* HfTi4N5(01-15) surface (R-3m): r²SCAN surface energy σ 1.9 J m-2
* Hf2NbSb2 (P4/nmm): r²SCAN cell volume per atom 22 A^3/atom
* Zr5Ag2H8 (I4/mmm), (107) surface: GGA-PBEsol surface energy σ 1.6 J m-2
* GdZn7Ni12O31F (Cm): r²SCAN+U E_f -1.2 eV per atom
* LiTiTa3N5 (Pmm2): r²SCAN smallest principal plasma frequency 2.01 eV, intraband plasma frequency maximised over crystal directions 2.95 eV, plasma frequency ωp along a 2.83 eV, plasma frequency for light polarized along b 2.01 eV, ħω_p,c 2.95 eV, rms electron velocity at the Fermi level 3.31 10⁵ m/s
* C54 TiGe2(100) surface (Fddd): GGA-PBEsol E_vac − EF 4.6 eV
* La6TeI10 (P-1): r²SCAN+rVV10 magnetic moment 0.0 Bohr magnetons per atom
* ThCr2Si2-type NdCo2Si2: r²SCAN bulk modulus B0 141 GPa
* Be2SnSiP4 (I-4): HSE theoretical smallest direct gap 1.89 eV, theoretical Eg (with SOC) 1.60 eV, mass density 3.31 g/cm^3, formation energy with respect to competing phases 23 meV/atom
* AgPH2 (I422): HSE theoretical smallest direct gap 3.17 eV
* BeB12H12 (C2/c): r²SCAN+rVV10 self-trapping energy of the hole polaron 0.32 eV, self-trapped hole (STH) level above Ev 1.04 eV
* ScTa40Sb8Se8 (P4/mmm): r²SCAN average surface energy γ_avg of the Wulff particle 0.48 J m-2, fraction of the Wulff shape covered by the predominant {hkl} family 78 %, flatness of the crystal's equilibrium form 7.12, elongation ratio of the Wulff shape 1, particle sphericity from the Wulff construction 0.52, E_form (5 nm NP) -0.150 eV per atom